crystal & symmetry & system & functional & remark & result \\
\hline
Cu2ZnSiSe4 & I-42m & - & TASK & - & theoretical excess of the least direct gap over the band gap in TASK 0.00 eV \\
SrV2O6 & Pbcn & - & DFT (r2SCAN) & - & lattice thermal conductivity in its best direction at 300 K by the Boltzmann equation in r2SCAN 3.93 W/(m K) \\
Mg$_{2}$OTe & #59 & temperature: 300, mass of: Te, mass: 79.0 & Boltzmann equation in r2SCAN, with Te's mass set to 79 & - & mean lattice thermal conductivity at 300 K by the Boltzmann equation in r2SCAN, with one element's mass changed 4.86 W/(m K); lattice thermal conductivity in its best direction at 300 K by the Boltzmann equation in r2SCAN, with one element's mass changed 6.45 W/(m K); lattice thermal conductivity in its worst direction at 300 K by the Boltzmann equation in r2SCAN, with one element's mass changed 3.10 W/(m K); ratio of the best direction's lattice thermal conductivity to the worst's at 300 K by the Boltzmann equation in r2SCAN, with one element's mass changed 2.08; mean lattice thermal conductivity with one isotope of each element at 300 K by the Boltzmann equation in r2SCAN, with one element's mass changed 4.94 W/(m K); mean width of the phonons, as a share of their frequency, at 300 K by the Boltzmann equation in r2SCAN, with one element's mass changed 3.19 % \\
In2HfS3 & P21/m & wavelength: 487, thickness: 500, diameter: 5, bias: 0, gap: HSE06, bands: semilocal, shift: 0.41 & a photodiode's simulation (drift-diffusion from r2SCAN and HSE06, with an input set by hand) & with an input set by hand & photodiode bandwidth 5.71 GHz; quantum efficiency at 487 nm 100 %; bandwidth-efficiency product 5.71 GHz; saturation current density 748.2 A/cm² \\
Li$_{6}$In$_{3}$Sn & #11 & - & DFT (r2SCAN) & - & bulk modulus 31 GPa \\
Hf2ZrC2 & C2/m & - & r2SCAN, intrinsic part, bands filled at 300 K & - & spin Hall conductivity in r2SCAN -163 ħ/e S/cm; spin Hall conductivity in r2SCAN with the spin along its own flow 159 ħ/e S/cm \\
Cu2ZnSiTe4 & I-4 & temperature: 300 & Boltzmann equation in r2SCAN+rVV10 & - & mean lattice thermal conductivity at 300 K by the Boltzmann equation in r2SCAN 8.70 W/(m K); lattice thermal conductivity in its worst direction at 300 K by the Boltzmann equation in r2SCAN 8.46 W/(m K); ratio of the best direction's lattice thermal conductivity to the worst's at 300 K by the Boltzmann equation in r2SCAN 1.04; mean width of the phonons, as a share of their frequency, at 300 K by the Boltzmann equation in r2SCAN 1.08 %; share of the lattice thermal conductivity that is tunnelling between modes at 300 K by the Boltzmann equation in r2SCAN 0.94 % \\
1T-titanium diselenide & - & - & DFT (PBEsol) & - & shear modulus 26 GPa; Young's modulus 63 GPa \\
Gd$_{3}$CuO$_{6}$ & #2 & - & derived from displacements and Berry phases for the dielectric response (r2SCAN+U) & - & lowest polar vibration 95 cm⁻¹ \\
MgGa$_{5}$O$_{8}$ & #216 & - & DFT (r2SCAN) & - & contrast of the reflectance between polarisations at 633 nm 0 points; redness a* less yellowness b* 20.9 \\
Y$_{4}$BiTe$_{7}$ & #115 & - & r2SCAN+rVV10 & - & density 6.95 g/cm³; energy above competing phases 100 meV/atom; cohesive energy 4.46 eV/atom; states at Fermi level 0.15 per eV per atom \\
Ca$_{4}$BiBr$_{5}$ & #12 & - & G₀W₀@r2SCAN, with spin-orbit coupling where it matters, averaged at 300 K, over all directions & - & mean hole mass by G0W0 0.626 mₑ \\
Dy2Ge2O7 & C2/m & - & hybrid DFT (HSE06) & - & static dielectric constant 11.0 \\
Zr$_{2}$Ta$_{2}$C$_{3}$(31$\bar{1}$) surface & #12 & - & DFT (r2SCAN) & - & surface energy 2.07 J/m² \\
MgZr$_{2}$N$_{3}$ & #71 & - & DFT (r2SCAN) & - & contrast of the reflectance between polarisations at 633 nm 72 points; mean ε2 of the transitions between bands from 800 to 2500 nm 0.7; mean absorption of a small sphere in water from 700 to 1350 nm 19.8 μm² per μm³; mean absorption of a small sphere in water from 400 to 700 nm 16.6 μm² per μm³ \\
Cu2Al2Te3Se & C2 & - & hybrid DFT (HSE06) & - & magnetic moment 0.00 μB per atom \\